Calculated properties

According to HISS, a substitutional Rh atom (Rh_C) in diamond (carbon) (spin magnetic moments of 1 and 0 μB in charge states 0 and -1, respectively) (remark: the spin is unsure) has a mass-weighted displacement ΔQ between the charge states (0/-1) of 2.31 amu^½ Å and a largest displacement of an atom between the charge states (0/-1) of 0.20 Å. According to HISS, V_O + N near the interface of o-Hf0.5Zr0.5O2(100) on amorphous SiO2 (0.7 Å from interface 1, on the orthorhombic Hf0.5Zr0.5O2 side) (remark: one site in one model; the defect moves or rebonds away from this site; includes a wider rearrangement of the stack; the same calculation in HSE06 missed its lab check) has a transition level above valence band of orthorhombic Hf0.5Zr0.5O2 (+3/+1) of 3.00 eV. According to ωB97X-D3(BJ), the gas-phase TS for protolytic formation of Ga(CH3O)3 from Ga(CH3O)2(CH3) and CH3OH with release of CH4 (on the singlet potential energy surface) has a H-C distance (forming bond) of 1.42 Å and a H-C Mayer bond order (forming bond) of 0.44. At the optB88-vdW//rev-vdW-DF2 level, adsorbed CH3CCHC → adsorbed CH2CCHC + adsorbed H on θ-CuAl2(101) with Al/Cu termination (remark: not checked against measurements) shows a reaction energy (each species adsorbed separately) of 0.72 eV. At the r2SCAN level, Sb on Ga's site in wurtzite GaN in P63mc (charge +1, 1 unpaired electron) shows an on-site force constant of Sb (softest direction) of 21.1 eV/Å², an on-site force constant of Sb (intermediate direction) of 21.8 eV/Å² and an on-site force constant of Sb (stiffest direction) of 21.8 eV/Å². According to PBEsol, P42/nmc ZrO2 containing 3.12 cation% Sr, compensating O vacancies on 1.56% and further uncompensated O vacancies on 3.12% of the O sites (zero stress, one Zr31SrO61 special quasirandom structure (SQS)) (remark: not checked against measurements; the tetragonal cell has distorted in this method) has a shortest edge of the pseudocubic cell of 5.090 Å, a middle edge of the pseudocubic cell of 5.101 Å and a longest edge of the pseudocubic cell of 5.168 Å. At the HSE06 level, a substitutional S atom complexed with a substitutional Ga atom (S_Ge–Ga_Ge) in diamond-cubic germanium in No. 227 (at the measured lattice, charge 0, spin 1/2, about C3v symmetry, nucleus: Ge with 3 Ge at 2.45 to 2.46 Å and 1 S at 2.48 Å, with the most spin, mean of 3 alike) (remark: the cell is far too small for this state; sensitive to the k-mesh; the isotropic part lacks core polarization) shows a principal ⁷³Ge hyperfine value (smallest in size) of -48.4 MHz, a principal ⁷³Ge hyperfine value (middle in size) of -48.6 MHz and a principal ⁷³Ge hyperfine value (largest in size) of -64.3 MHz. At the r2SCAN ΔSCF on HSE06 geometries level, an added O atom (bonded to 2 Si at 1.62 Å with an angle of 124°; 1.1 Å into the amorphous SiO2 from the Si/SiO2 interface at the channel's upper face) at interstitial O (charge 0; 1.1 Å into the amorphous SiO2 from the Si/SiO2 interface at the channel's upper face) in a stack of HfO2/SiO2 (IL)/Si(001) (remark: atoms' shifts narrowly missed their lab check; one small model of the interface; atoms move off their sites) shows a core-level O 1s binding-energy shift (relative to the mean line inside the amorphous SiO2 on the channel's upper face without the defect) of -0.51 eV. According to PBEsol on rescaled r2SCAN geometries, the N–vacancy complex in Ta (tantalum metal) in No. 229 (N neighboring 6 Ta, incl. vacancy formation, μ_N from NH3 with H2 as product) (remark: not checked against measurements) has a solution energy (without zero-point energy) of 1.28 eV and a solution energy (with zero-point energy from r2SCAN) of 0.88 eV. According to r2SCAN-D4//ωB97X-D3(BJ), the reactant complex of the gas-phase protolysis WBr5 + CH3CH2OH → W(CH3CH2O)Br4 + HBr (doublet) (remark: not checked against measurements; strong spin-orbit coupling is left out) has an enthalpy at 298 K relative to the separated reactants of -74.8 kJ/mol. According to HSE06 ΔSCF on r2SCAN+rVV10 geometries, an O atom (in C5MoO5; bonded to C, and to Si of the surface; O-C 1.27 Å, O-surface Si 1.84 Å) of reacted Mo(CO)6 (split into C5MoO5 (on N and Si) and CO (on N and Si)) on beta-Si3N4 (0001) (clean surface) (coverage 0.67 × 10¹⁴ cm⁻²) (remark: not checked against measurements; the surface is metastable, as it has a lower form; other products may be lower) has a core-level O 1s binding-energy shift (relative to O bonded to C in gaseous hexacarbonylmolybdenum) of -1.46 eV. At the optB86b-vdW on r2SCAN geometries level, Be on Ta's site in Ta2N in P-31m (remark: not checked against measurements) shows a solution energy (against bulk Be and bulk Ta) of 2.25 eV. At the r2SCAN level, (0001) cleavage of BeO (beryllia) in No. 186 (wurtzite, cleaved between planes 1.65 Å apart, Be-terminated on one face and O-terminated on the other) (remark: may depend on the slab's thickness) shows a rigid separation energy (rigidly separated, far apart) of 9.835 J/m². At the r2SCAN+rVV10 level, Si2H6 adsorbed on fluorinated anatase TiO2(101), with 5.2 terminal F and 5.2 bridging F per nm² (coverage 0.86 per nm², intact) (remark: at best metastable, as a reacted form is lower in r2SCAN+rVV10) shows a vacuum level shift on adsorption of -0.06 eV. According to HSE06 on r2SCAN geometries, Zn2SnO4 (P4122) with Ti on 12.5% of the Zn sites (3.1×10²¹ cm⁻³) (periodic array of neutral dopants, site beside 6 O, at the undoped r2SCAN lattice, no spin-orbit coupling) (remark: not checked against measurements; the valence band edge is ill-defined) has a mean energy of the majority-spin Ti d level in the conduction band (above the valence band edge) of 5.66 eV, a bottom of the majority-spin Ti d level in the conduction band (above the valence band edge) of 5.37 eV, a top of the majority-spin Ti d level in the conduction band (above the valence band edge) of 5.91 eV, a filling of the majority-spin Ti d level in the conduction band of 0.0 % and a share on Ti of the majority-spin Ti d level in the conduction band of 73 %. At the HSE06 level, a Hf-for-Ga substitution (Hf_Ga) in GaAlSb2 in No. 115 (ordered phase of the alloy) (remark: this method missed its lab check) shows a highest stable charge of 1 e and a lowest stable charge of 0.00 e. At the HSE06 level, Al on Hf's site next to F on O's site in HfZrO4 in Pc (polar orthorhombic phase, Hf and Zr in alternate (001) planes, charge -1, spin 1/2, on the O site with 2 Hf and 1 Zr at a mean 2.11 Å, about C1 symmetry, nucleus: O with 2 Hf at 2.03 to 2.16 Å and 1 Zr at 2.12 Å, 3.51 Å from the atom with the most spin) shows an isotropic ¹⁷O hyperfine coupling a of -21.3 MHz, an axial ¹⁷O hyperfine coupling b (A∥ = a + 2b) of -3.38 MHz, a quadrupole coupling eQVzz/h of ¹⁷O of 1.76 MHz, a field-gradient asymmetry η of 0.43, a net spin on the atom (in its Voronoi cell) of 0.051 electrons and a net s spin on the atom (in its PAW sphere) of 0.002 electrons. At the rev-vdW-DF2 level, H adatom on Ir(111) already carrying 5.8 N atoms/nm² (cell cross-section 1.03 nm^2) (remark: this method missed its lab check on clean surfaces) shows a formation energy (against H2(g)) of -0.46 eV and a change in adsorption energy from the clean surface (positive if weaker) of 0.04 eV. According to HSE06, a Si-for-Hf substitution complexed with an Al-for-Hf substitution (Si_Hf–Al_Hf) in o-hafnia in No. 29 (charge 0, spin 1/2, about C1 symmetry, nucleus: O with 1 Si at 1.66 Å and 2 Hf at 2.19 to 2.34 Å, 2.57 Å from the atom with the most spin) (remark: a lower, rearranged state exists; the electron may be partly the host's own) has an isotropic ¹⁷O hyperfine coupling a of -15.7 MHz, an axial ¹⁷O hyperfine coupling b (A∥ = a + 2b) of -10.5 MHz, a quadrupole coupling eQVzz/h of ¹⁷O of -4.48 MHz, a field-gradient asymmetry η of 0.34, a net spin on the atom (in its Voronoi cell) of 0.058 electrons and a net s spin on the atom (in its PAW sphere) of 0.002 electrons. According to r2SCAN-D4//rev-vdW-DF2, solid Mn(hfac)2(C3H6O)2 (C3H6O has SMILES CC(C)=O) (molecular crystal, space group Cc, an ordered model of a disordered crystal) (remark: the same calculation in rev-vdW-DF2 missed its lab check on differences between like compounds) has a static sublimation energy (no vibrations) of 151.2 kJ/mol, a sublimation enthalpy at 298 K of 145.3 kJ/mol and a D4 dispersion part of the static sublimation energy of 79.2 kJ/mol. At the r2SCAN+rVV10 level, the reaction AlMe3 → AlMe2* + Me* (dissociative adsorption) on monolayer MoS2, with one top S in 16 missing (periodic surface cell, 1.40 nm²) (remark: not checked against measurements) shows an adsorption energy before reaction (negative if bound) of -0.65 eV and a reaction energy (from the separated reactants to the product, at the best site found) of 0.38 eV. At the r2SCAN level, an O atom (bonded to 3 In and 1 Zn; 3.52 Å from the defect) at an O vacancy (charge +2; the missing O was bonded to 3 In and 1 Zn; nearest metals Zn at 2.1 Å, In at 2.4 Å, In at 2.5 Å, In at 2.6 Å and In at 3.1 Å) in amorphous In-Zn oxide (In:Zn = 5:1) (remark: such values missed their lab check; a learned potential made the glass) shows a quadrupole coupling C_Q of ¹⁷O of 1.45 MHz and a field-gradient asymmetry η of 0.63. At the r2SCAN level, an O atom (bonded to 3 In; to 2 In and 1 Zn without the defect; 2.02 Å from the defect) at interstitial H (charge +1; as a hydroxyl; nearest metals In at 2.6 Å, Zn at 2.6 Å, In at 2.7 Å, In at 2.7 Å and In at 3.0 Å) in non-crystalline In-Zn oxide of metal composition In:Zn = 2:1 (remark: not checked against measurements; a learned potential made the glass; includes a lasting rearrangement of the glass; without the cell's charged background, about 0.2 eV higher per unit of positive charge; with the core hole its sign may differ) shows an initial-state O 1s binding-energy shift (relative to its element's mean in the defect-free film) of -0.35 eV and an initial-state O 1s binding-energy shift (relative to the same atom without the defect) of -0.16 eV. At the r2SCAN level, an O atom (bonded to 3 In and 1 Zn at 2.00 to 2.37 Å) in amorphous In-Ga-Zn oxide (In:Ga:Zn = 5:1:3) (defect-free, quenched sample 5) (remark: such values missed their lab check; a learned potential made the glass) shows a quadrupole coupling C_Q of ¹⁷O of 1.23 MHz and a field-gradient asymmetry η of 0.40.